Computed values

Task: estimate the RPBE-D3//r2SCAN+rVV10 result for acetylacetone (enol) adsorbed on α-cristobalite SiO2(101) with 2.4 OSiMe3 and 2.4 OH per nm² (undissociated, 0.61 molecules/nm²) (remark: not checked against measurements; distant slab atoms move, so it may depend on the cell's size; one of several forms of this termination; at best metastable, as a reacted form is lower in r2SCAN+rVV10).
Answer: adsorption energy (negative if bound) -0.61 eV

Q: What does r2SCAN+rVV10 give for MoO2Cl2 on clean Si0.5Ge0.5(100)-p(2×2) with buckled dimers (undissociated, 0.82 molecules/nm²) (remark: this method missed its lab check; one random arrangement of the alloy; at best metastable, as a reacted form is lower in r2SCAN+rVV10)?
A: The adsorption energy (negative if bound) is -2.28 eV.